DFT results

We ran GGA-PBEsol on L10 FePd [P4/mmm] (at 1.5 GPa) and found that its cell volume per atom is 13 Å³ per atom.

When Cs₂TlBiBr₆ [Fm-3m] (-1.5% biaxial strain in the (001) plane) is calculated with GGA-PBE, the cell volume per atom is 43 Å³ per atom.

We ran PET-MAD-S 1.6 (machine-learned potential) on InAu₂Sb₃ [Imm2] and found that its cell volume per atom is 28 Å³ per atom.

When Ca2LiGe [F-43m] is calculated with PET-OMAD-S (machine-learned potential), the cell volume per atom is 23 Å³ per atom.